DFT results

Ba2Pb3O8 (C2/m, no. 12) was studied in r²SCAN, where its elastic tensor component C11 equals 116 GPa, its elastic tensor component C12 equals 50.1 GPa, its elastic tensor component C13 equals 65.6 GPa, its elastic tensor component C22 equals 144 GPa, its elastic tensor component C23 equals 86.6 GPa and its elastic tensor component C33 equals 136 GPa. YRh6Zn5 (Immm, no. 71) was studied in r²SCAN, where its absorptive part of the interband relative permittivity at 0.5 eV equals 77, its absorptive part of the interband relative permittivity at 0.75 eV equals 30, its absorptive part of the interband relative permittivity at 1 eV equals 21, its absorptive part of the interband relative permittivity at 1.25 eV equals 20, its absorptive part of the interband relative permittivity at 1.5 eV equals 18 and its absorptive part of the interband relative permittivity at 2 eV equals 17.